Calculated properties

Q: What does B2GP-PLYP-D3(BJ)//ωB97X-D3(BJ) give for the removal of one hydrogen atom from an isolated HNO molecule to leave NO (remark: not checked against measurements)?
A: The bond dissociation energy at 0 K is 1.84 eV.

Q: What does DFT-r2SCAN give for a-In-Ga-Zn-O (In:Ga:Zn = 1:1:4) containing an H_i defect (-1 charge state, H–Ga bond length 1.53 Å, shortest H···O distance 2.46 Å) (remark: a learned potential made the glass; this method's wavenumbers just missed their lab check)?
A: The highest harmonic wavenumber of H is 2045 cm-1 and the Bader charge of H is -0.39 e.